Computed values

Zn3WN4 [No. 121]
functional: r²SCAN
averaged Zn self-IFC: 142 N/m
averaged W self-IFC: 764 N/m
averaged N self-IFC: 282 N/m

LiFeCr4O8 [F-43m]
functional: r²SCAN+U
averaged Li self-IFC: 72 N/m
averaged Fe self-IFC: 289 N/m
averaged Cr self-IFC: 379 N/m
averaged O self-IFC: 237 N/m

SrCuSbOSe2 [P21/m]
functional: r²SCAN
averaged Sr self-IFC: 85 N/m
averaged Cu self-IFC: 42 N/m
averaged Sb self-IFC: 169 N/m
averaged O self-IFC: 164 N/m
averaged Se self-IFC: 84 N/m

Zr4CuP [No. 124]
functional: r²SCAN
averaged Zr self-IFC: 131 N/m
averaged Cu self-IFC: 96 N/m
averaged P self-IFC: 133 N/m

AuGeSiP3 [No. 8]
functional: r²SCAN
averaged Au self-IFC: 88 N/m
averaged Ge self-IFC: 193 N/m
averaged Si self-IFC: 209 N/m
averaged P self-IFC: 191 N/m

Ba2Zn2P3 [C2/m]
functional: r²SCAN+rVV10
averaged Ba self-IFC: 79 N/m
averaged Zn self-IFC: 75 N/m
averaged P self-IFC: 111 N/m

LiNb2O5 [No. 63]
functional: r²SCAN
averaged Li self-IFC: 43 N/m
averaged Nb self-IFC: 460 N/m
averaged O self-IFC: 203 N/m

La2MgSnO6 [P21/c]
functional: r²SCAN
averaged La self-IFC: 185 N/m
averaged Mg self-IFC: 167 N/m
averaged Sn self-IFC: 456 N/m
averaged O self-IFC: 168 N/m

perovskite CaMnO3 [No. 62]
functional: r²SCAN+U
averaged Ca self-IFC: 136 N/m
averaged Mn self-IFC: 393 N/m
averaged O self-IFC: 200 N/m

Ti5S8 [No. 12]
functional: r²SCAN
averaged Ti self-IFC: 138 N/m
averaged S self-IFC: 144 N/m

MgAl2GeN4 [No. 121]
functional: r²SCAN
averaged Mg self-IFC: 209 N/m
averaged Al self-IFC: 334 N/m
averaged Ge self-IFC: 455 N/m
averaged N self-IFC: 324 N/m

pyrochlore Y2Ti2O7 [Fd-3m]
functional: r²SCAN
averaged Y self-IFC: 195 N/m
averaged Ti self-IFC: 286 N/m
averaged O self-IFC: 195 N/m

Th3N4 [No. 166]
functional: r²SCAN
averaged Th self-IFC: 256 N/m
averaged N self-IFC: 141 N/m

Tl2PaI2Cl4 [No. 12]
functional: r²SCAN+rVV10
averaged Tl self-IFC: 17 N/m
averaged Pa self-IFC: 224 N/m
averaged I self-IFC: 44 N/m
averaged Cl self-IFC: 60 N/m

W2Se3S [No. 187]
functional: r²SCAN+rVV10
averaged W self-IFC: 385 N/m
averaged Se self-IFC: 212 N/m
averaged S self-IFC: 210 N/m

K5ThF9 [No. 36]
functional: r²SCAN
averaged K self-IFC: 48 N/m
averaged Th self-IFC: 380 N/m
averaged F self-IFC: 70 N/m

BiRh3O6 [No. 65]
functional: r²SCAN
averaged Bi self-IFC: 169 N/m
averaged Rh self-IFC: 437 N/m
averaged O self-IFC: 233 N/m

RbKCd2P2 [No. 164]
functional: r²SCAN+rVV10
averaged Rb self-IFC: 30 N/m
averaged K self-IFC: 31 N/m
averaged Cd self-IFC: 95 N/m
averaged P self-IFC: 107 N/m

Ge3Sb2O9 [No. 176]
functional: r²SCAN+rVV10
averaged Ge self-IFC: 594 N/m
averaged Sb self-IFC: 305 N/m
averaged O self-IFC: 271 N/m

BaBr2F8 [No. 82]
functional: r²SCAN
averaged Ba self-IFC: 81 N/m
averaged Br self-IFC: 362 N/m
averaged F self-IFC: 94 N/m

Ba2RuO2Se2 [No. 12]
functional: r²SCAN
averaged Ba self-IFC: 95 N/m
averaged Ru self-IFC: 265 N/m
averaged O self-IFC: 153 N/m
averaged Se self-IFC: 87 N/m

V2OF4 [C2/c]
functional: r²SCAN+U
averaged V self-IFC: 345 N/m
averaged O self-IFC: 166 N/m
averaged F self-IFC: 125 N/m

PdGaF6 [No. 2]
functional: r²SCAN
averaged Pd self-IFC: 473 N/m
averaged Ga self-IFC: 332 N/m
averaged F self-IFC: 140 N/m

LaNiBN [No. 129]
functional: r²SCAN
averaged La self-IFC: 157 N/m
averaged Ni self-IFC: 135 N/m
averaged B self-IFC: 201 N/m
averaged N self-IFC: 202 N/m

Zr3Zn3C [No. 227]
functional: r²SCAN
averaged Zr self-IFC: 164 N/m
averaged Zn self-IFC: 93 N/m
averaged C self-IFC: 184 N/m

scheelite LiYF4
functional: r²SCAN
averaged Li self-IFC: 71 N/m
averaged Y self-IFC: 277 N/m
averaged F self-IFC: 106 N/m

Ba3Zr2TiO9 [No. 164]
functional: r²SCAN
averaged Ba self-IFC: 106 N/m
averaged Zr self-IFC: 338 N/m
averaged Ti self-IFC: 274 N/m
averaged O self-IFC: 154 N/m

BaSr2As4 [No. 43]
functional: r²SCAN+rVV10
averaged Ba self-IFC: 79 N/m
averaged Sr self-IFC: 66 N/m
averaged As self-IFC: 94 N/m

Ho2S3 [Pnma]
functional: r²SCAN
averaged Ho self-IFC: 134 N/m
averaged S self-IFC: 119 N/m

EuB4O7 [Pmn21]
functional: r²SCAN
averaged Eu self-IFC: 110 N/m
averaged B self-IFC: 505 N/m
averaged O self-IFC: 417 N/m

Sm2US5 [No. 62]
functional: r²SCAN
averaged Sm self-IFC: 107 N/m
averaged U self-IFC: 185 N/m
averaged S self-IFC: 106 N/m

YScW2N6 [No. 15]
functional: r²SCAN
averaged Y self-IFC: 190 N/m
averaged Sc self-IFC: 185 N/m
averaged W self-IFC: 803 N/m
averaged N self-IFC: 292 N/m